Si (001) (2×1 phase, H-capped elsewhere), gain peak (mostly the Si-H stretch of SiH bonded to two Si) in the infrared difference spectrum (after less before, reacting groups only, field normal to the surface, 20 cm-1 line width) of the step Cl* + H* → HCl(g) (with both atoms from the first of two neighbouring top atoms that aren't dimerised (SiH-Cl and SiH-H); each site atom also has an outer H), 2.4 nm² cell; r2SCAN+rVV10 (remark: the product may have lower forms); harmonic wavenumber: 2167 cm⁻¹
OH-terminated α-Al2O3(0001) with 15.3 bridging OH nm⁻², band of the O-H stretch of weakly hydrogen-bonded OH bonded to two Al (the higher in wavenumber of 2 such; one mode per cell) at the reacting site after the step O-H* + SiMe2(NMe2)2 → O-SiMe2(NMe2)* + HNMe2, 1.4 nm² cell; DFT (PBEsol) (remark: such values missed their lab check in r2SCAN+rVV10; the product may have lower forms); harmonic wavenumber: 3750 cm⁻¹
monoclinic hafnium oxide (P2_1/c, #14), H interstitial defect neighboring a H interstitial defect, charge 0, C1 symmetry, local vibrational mode: the 3rd highest of 4, a rattling of H2 mixed with its rotation, which is far from harmonic; RPBE at r2SCAN's lattice; harmonic wavenumber: 1075 cm⁻¹
α-quartz SiO2 (P3221), C on O's site next to N on O's site, charge +1, C1 symmetry, local vibrational mode: the 2nd highest of 2, in a phonon gap; PBEsol at r2SCAN's lattice (remark: its lab check passed, but had no case like this; may lie within the host's longitudinal optical band); harmonic wavenumber: 880 cm⁻¹
zinc-blende AlAs (F-43m), O on As's site next to Si on Al's site, charge +1, C3v symmetry, local vibrational mode: the 2nd highest of 5, mostly of atoms other than the defect's O and Si; r2SCAN meta-GGA (remark: may lie within the host's longitudinal optical band); harmonic wavenumber: 409 cm⁻¹; ω_harm (64-site cell, 1 k-point): 409 cm⁻¹
gaseous SbHBr⁻, singlet, anion of: bromohydridoantimony; ωB97X-D3(BJ); harmonic wave number ν̃ of vibration 1 of 3 in order of increasing energy: 214 cm⁻¹; harmonic wave number ν̃ of vibration 2 of 3 in order of increasing energy: 585 cm⁻¹; harmonic wave number ν̃ of vibration 3 of 3 in order of increasing energy: 1901 cm⁻¹
β-Si3N4(0001) (NH2: 6.0 nm⁻², NH: 6.0 nm⁻²), band of the N-H stretch of hydrogen-bonded NH2 bonded to two Si (the higher in wavenumber of 2 such; one mode per cell) at the reacting site after the step N-H* + MoCl5 → N-MoCl4* + HCl, 1.5 nm² cell; DFT (PBEsol) (remark: such values missed their lab check in r2SCAN+rVV10; the product may have lower forms); harmonic wavenumber: 2989 cm⁻¹
gaseous MnO(OH)⁺, quartet, cation of: hydroxooxomanganese; ωB97X-D3(BJ); harmonic wave number ν̃ of vibration 1 of 6 in order of increasing energy: 175 cm⁻¹; harmonic wave number ν̃ of vibration 2 of 6 in order of increasing energy: 414 cm⁻¹; harmonic wave number ν̃ of vibration 3 of 6 in order of increasing energy: 593 cm⁻¹; harmonic wave number ν̃ of vibration 4 of 6 in order of increasing energy: 698 cm⁻¹; harmonic wave number ν̃ of vibration 5 of 6 in order of increasing energy: 860 cm⁻¹; harmonic wave number ν̃ of vibration 6 of 6 in order of increasing energy: 3795 cm⁻¹
gaseous OsOF2⁺, doublet, cation of: difluorooxoosmium; ωB97X-D3(BJ); harmonic wave number ν̃ of vibration 1 of 6 in order of increasing energy: 177 cm⁻¹; harmonic wave number ν̃ of vibration 2 of 6 in order of increasing energy: 178 cm⁻¹; harmonic wave number ν̃ of vibration 3 of 6 in order of increasing energy: 217 cm⁻¹; harmonic wave number ν̃ of vibration 4 of 6 in order of increasing energy: 788 cm⁻¹; harmonic wave number ν̃ of vibration 5 of 6 in order of increasing energy: 792 cm⁻¹; harmonic wave number ν̃ of vibration 6 of 6 in order of increasing energy: 1200 cm⁻¹
bare Cu(111), band of the rock of CH3 bonded to C (mixed with the C-C stretch of CH3 bonded to C; one mode per cell) at the reacting site after the step EtSH → SEt* + H* (EtSH dissociates at a bond to H), 0.9 nm² cell; r2SCAN+rVV10 (remark: such values missed their lab check in r2SCAN+rVV10; the product may have lower forms); harmonic wavenumber: 971 cm⁻¹; harmonic freq. (deuterated, H → D): 754 cm⁻¹
4H-silicon carbide, substitutional B on the Si site neighboring a vacancy on the C sublattice, 4H polytype, charge +1, C3v symmetry, local vibrational mode: the only one, mostly of atoms other than the defect's B, 2-fold degenerate, in a phonon gap; PBEsol at r2SCAN's lattice (remark: its lab check passed, but had no case like this); harmonic wavenumber: 684 cm⁻¹
gaseous FNO, name: nitrosyl fluoride; ωB97X-D3(BJ); harmonic wave number ν̃ of vibration 1 of 3 in order of increasing energy: 576 cm⁻¹; harmonic wave number ν̃ of vibration 2 of 3 in order of increasing energy: 826 cm⁻¹; harmonic wave number ν̃ of vibration 3 of 3 in order of increasing energy: 1962 cm⁻¹
hydroxylated m-ZrO2(-111) with 4.5 bridging OH/nm², band of the bend of OH bonded to Hf and Zr (the 2nd highest in wavenumber of 3 such; one mode per cell) at the reacting site after the step O-H* + HfCl4 → O-HfCl3* + HCl, 1.3 nm² cell; rev-vdW-DF2 (remark: such values missed their lab check in r2SCAN+rVV10; the product may have lower forms; less sure, as it couples to atoms that were held); harmonic wavenumber: 582 cm⁻¹
AlN (aluminum nitride), substitutional Sc on the Al site neighboring a H interstitial defect, charge -1, Cs symmetry, local vibrational mode: the 2nd highest of 3; PBEsol at r2SCAN's lattice; harmonic wavenumber: 1491 cm⁻¹
hydroxylated bixbyite In2O3(111) surface with 3.4 bridging OH/nm², band of the bend of OH bonded to two In (one mode per cell) at the reacting site before the step O-H* + MoO2Cl2 → O-MoO2Cl* + HCl, 1.8 nm² cell; rev-vdW-DF2 (remark: such values missed their lab check in r2SCAN+rVV10); harmonic wavenumber: 744 cm⁻¹
beta-gallium oxide, substitutional Hf on the Ga site neighboring substitutional N on the O site, charge 0, at a 4-fold site of O and a 6-fold site of Ga, C1 symmetry, local vibrational mode: the only one, mainly a stretch of Ga-N; RPBE at r2SCAN's lattice (remark: its lab check passed, but had no case like this; may lie within the host's longitudinal optical band); harmonic wavenumber: 830 cm⁻¹
GaN (gallium nitride), substitutional Ge on the Ga site neighboring the N self-interstitial, charge 0, Cs symmetry, local vibrational mode: the 2nd highest of 5, mostly of atoms other than the defect's N; PBEsol at r2SCAN's lattice; harmonic wavenumber: 908 cm⁻¹
monoclinic InGaZnO4 (IGZO) (P2/m, #10), substitutional Si on the Ga site neighboring the O self-interstitial, Ga and Zn ordered in rows, charge +1, C1 but nearly Cs symmetry, local vibrational mode: the highest of 4, mainly a stretch of O-O; HSE06 at r2SCAN's lattice (remark: its lab check passed, but had no case like this); harmonic wavenumber: 1100 cm⁻¹
gaseous GaI2⁻, singlet, anion of: gallium diiodide; ωB97X-D3(BJ); harmonic wave number ν̃ of vibration 1 of 3 in order of increasing energy: 54 cm⁻¹; harmonic wave number ν̃ of vibration 2 of 3 in order of increasing energy: 163 cm⁻¹; harmonic wave number ν̃ of vibration 3 of 3 in order of increasing energy: 178 cm⁻¹
GaP (gallium phosphide), H interstitial defect, charge -1, C3v symmetry, local vibrational mode: the highest of 2, mainly a stretch of Ga-H; PBEsol at r2SCAN's lattice (remark: rough, as the stretch pulls hard on its neighbours); ω_harm (64-site cell, 1 k-point): 1188 cm⁻¹
gaseous RuOBr2⁻, doublet, anion of: dibromooxoruthenium; ωB97X-D3(BJ); harmonic wave number ν̃ of vibration 1 of 6 in order of increasing energy: 62 cm⁻¹; harmonic wave number ν̃ of vibration 2 of 6 in order of increasing energy: 94 cm⁻¹; harmonic wave number ν̃ of vibration 3 of 6 in order of increasing energy: 167 cm⁻¹; harmonic wave number ν̃ of vibration 4 of 6 in order of increasing energy: 222 cm⁻¹; harmonic wave number ν̃ of vibration 5 of 6 in order of increasing energy: 294 cm⁻¹; harmonic wave number ν̃ of vibration 6 of 6 in order of increasing energy: 1062 cm⁻¹
CdTe (cadmium telluride), substitutional As on the Te site neighboring a H interstitial defect, charge 0, C3v symmetry, local vibrational mode: the 2nd highest of 3, a bend or wag of H across its bond to As, 2-fold degenerate; r2SCAN meta-GGA; harmonic wavenumber: 426 cm⁻¹; ω_harm (64-site cell, 1 k-point): 441 cm⁻¹; ω_harm (defect H → D): 307 cm⁻¹
gaseous HfS2⁺, doublet, cation of: hafnium disulfide; ωB97X-D3(BJ); harmonic wave number ν̃ of vibration 1 of 3 in order of increasing energy: 155 cm⁻¹; harmonic wave number ν̃ of vibration 2 of 3 in order of increasing energy: 332 cm⁻¹; harmonic wave number ν̃ of vibration 3 of 3 in order of increasing energy: 538 cm⁻¹
gaseous WClBr⁺, quartet, cation of: bromochlorotungsten; ωB97X-D3(BJ); harmonic wave number ν̃ of vibration 1 of 3 in order of increasing energy: 59 cm⁻¹; harmonic wave number ν̃ of vibration 2 of 3 in order of increasing energy: 328 cm⁻¹; harmonic wave number ν̃ of vibration 3 of 3 in order of increasing energy: 477 cm⁻¹